optB86b-vdW run on L12 HfRh₃(111) surface, 9.1 Å film finished: density of states within about 0.2 eV of the Fermi level = 1.041 states/eV per atom
PBE run on Pd5Ni (space group P-3m1), (10-10) surface, 4.8 Å film finished: density of states within about 0.2 eV of the Fermi level = 1.802 states/eV per atom, spin polarisation near the Fermi level = -29.51 %, largest spin moment on one atom = 0.959 μB
PBEsol run on TaNbC (space group P3m1), (11-20) surface, 7.8 Å film finished: density of states within about 0.2 eV of the Fermi level = 0.622 states/eV per atom
vdW-DF2 run on Ti₂CN(112̄0) surface (space group R3̄m), 4.5 Å film finished: density of states within about 0.2 eV of the Fermi level = 0.448 states/eV per atom
PBE run on hcp manganese metal(0001) surface, 12.0 Å film (remark: doubtful) finished: density of states within about 0.2 eV of the Fermi level = 1.162 states/eV per atom
PBEsol run on C14 SrMg₂(101̄0) surface, 11.1 Å film finished: density of states within about 0.2 eV of the Fermi level = 0.901 states/eV per atom
PBE run on tetragonal rutile vanadium(IV) oxide(100) surface, 6.9 Å film finished: density of states within about 0.2 eV of the Fermi level = 0.415 states/eV per atom, spin polarisation near the Fermi level = 95.54 %, largest spin moment on one atom = 1.485 μB
PBEsol run on PtAl, (110) film, about 13 Å thick, with Ge for the outermost Al finished: density of states within about 0.2 eV of the Fermi level = 0.385 states/eV per atom
PBEsol run on ordered W₀.₅Mo₀.₅Si₂(100) surface (space group C2/m), 7.8 Å film finished: density of states within about 0.2 eV of the Fermi level = 0.562 states/eV per atom
PBE run on TiPtSi₂(100) surface (space group Pmn2₁), 5.3 Å film finished: density of states within about 0.2 eV of the Fermi level = 0.960 states/eV per atom
LDA run on corundum-type titanium sesquioxide (remark: doubtful) finished: density of states within about 0.2 eV of the Fermi level = 0.416 states/eV per atom
LDA run on vulcanite (copper(II) telluride) (space group Pmmn), sheet, 1 layer finished: density of states within about 0.2 eV of the Fermi level = 0.312 states/eV per atom
r2SCAN+rVV10 run on Ru₂PtNi (space group C2/m) finished: density of states within about 0.2 eV of the Fermi level = 1.421 states/eV per atom, mean Fermi velocity = 3.100 10⁵ m/s
r2SCAN run on AgCu2Sn (space group P-6m2) finished: density of states within about 0.2 eV of the Fermi level = 0.396 states/eV per atom, mean Fermi velocity = 9.876 10⁵ m/s
PBE run on Au₂PbP₂(110) surface (space group Cmcm), 9.5 Å film finished: density of states within about 0.2 eV of the Fermi level = 0.343 states/eV per atom
PBEsol run on IrCo(001) surface (space group C2/m), 12.9 Å film finished: density of states within about 0.2 eV of the Fermi level = 1.482 states/eV per atom, spin polarisation near the Fermi level = -15.99 %, largest spin moment on one atom = 1.483 μB
r2SCAN+D3(BJ)-ATM run on ordered Ti₀.₅Zr₀.₅C(110) surface (space group P4/mmm), 6.8 Å film finished: density of states within about 0.2 eV of the Fermi level = 0.223 states/eV per atom
PBEsol run on niobium disulphide (NbS₂) (space group P4₂/mnm), (001)-oriented surface, 4.9 Å film finished: density of states within about 0.2 eV of the Fermi level = 0.488 states/eV per atom
LDA run on ordered Hf₀.₅Zr₀.₅In(010) surface (space group P2₁/m), 4.1 Å film (remark: doubtful) finished: density of states within about 0.2 eV of the Fermi level = 0.856 states/eV per atom
PBE run on IrCuAl4 (space group I422), (100) surface, 12.2 Å film finished: density of states within about 0.2 eV of the Fermi level = 0.406 states/eV per atom
r2SCAN run on titanium monosilicide (TiSi) (space group Cmmm) finished: density of states within about 0.2 eV of the Fermi level = 0.523 states/eV per atom, mean Fermi velocity = 4.884 10⁵ m/s
PBE+D3 run on AuCu3, (111) film, about 11 Å thick finished: density of states within about 0.2 eV of the Fermi level = 0.362 states/eV per atom
revPBE run on A-type cerous oxide finished: density of states within about 0.2 eV of the Fermi level = 1.885 states/eV per atom, spin polarisation near the Fermi level = 96.81 %, largest spin moment on one atom = 0.825 μB
PBEsol run on AuLiGa(110) surface (space group F4̄3m), 6.4 Å film (remark: doubtful) finished: density of states within about 0.2 eV of the Fermi level = 0.365 states/eV per atom
r2SCAN run on In₂GaAsSb₂(010) surface (space group Imm2), 5.7 Å film (remark: doubtful) finished: density of states within about 0.2 eV of the Fermi level = 0.572 states/eV per atom
r2SCAN run on ordered Ta₀.₅Nb₀.₅N(010) surface (space group Pmm2), 13.2 Å film finished: density of states within about 0.2 eV of the Fermi level = 0.333 states/eV per atom
PBE run on Ta5NbN6 (space group P-62m), (10-10) surface, 9.0 Å film finished: density of states within about 0.2 eV of the Fermi level = 0.440 states/eV per atom
PBE run on LiRhAl₂(110) surface (space group Fm3̄m), 8.5 Å film finished: density of states within about 0.2 eV of the Fermi level = 0.440 states/eV per atom
PBE+D3(BJ) run on ordered InP₀.₅Sb₀.₅ (space group R3m) (remark: doubtful) finished: density of states within about 0.2 eV of the Fermi level = 0.044 states/eV per atom
PBE run on K (space group Im-3m), (110) surface, 18.7 Å film finished: density of states within about 0.2 eV of the Fermi level = 0.880 states/eV per atom
rSCAN run on aluminium diboride (AlB₂) (space group P6/mmm), (112̄0)-oriented surface, 7.5 Å film finished: density of states within about 0.2 eV of the Fermi level = 0.158 states/eV per atom
PBEsol run on dicopper antimonide (Cu₂Sb), (001) film, about 12 Å thick, with Pb for the outermost Sb finished: density of states within about 0.2 eV of the Fermi level = 0.373 states/eV per atom